First-principles data

Ag$_3$Rh(PO$_4$)$_2$ in No. 12, holes by r²SCAN + SOC → thermopower S with 1e+18 carriers/cm³ at 600 K 755 μV/K, thermopower S with 1e+19 carriers/cm³ at 600 K 557 μV/K, thermopower S with 1e+20 carriers/cm³ at 600 K 360 μV/K, thermopower S with 1e+21 carriers/cm³ at 600 K 173 μV/K
Li$_3$NbO$_4$ (lithium orthoniobate) in No. 13, holes by r²SCAN + SOC → thermopower S with 1e+18 carriers/cm³ at 600 K 809 μV/K, thermopower S with 1e+19 carriers/cm³ at 600 K 610 μV/K, thermopower S with 1e+20 carriers/cm³ at 600 K 413 μV/K, thermopower S with 1e+21 carriers/cm³ at 600 K 220 μV/K
BaCuSF in P4/nmm, holes by HSE06 + SOC → thermopower S with 1e+18 carriers/cm³ at 600 K 694 μV/K, thermopower S with 1e+19 carriers/cm³ at 600 K 496 μV/K, thermopower S with 1e+20 carriers/cm³ at 600 K 298 μV/K, thermopower S with 1e+21 carriers/cm³ at 600 K 105 μV/K
RhSeF in P3m1, electrons by HSE06 + SOC → thermopower S with 1e+18 carriers/cm³ at 600 K -595 μV/K, thermopower S with 1e+19 carriers/cm³ at 600 K -398 μV/K, thermopower S with 1e+20 carriers/cm³ at 600 K -218 μV/K, thermopower S with 1e+21 carriers/cm³ at 600 K -100 μV/K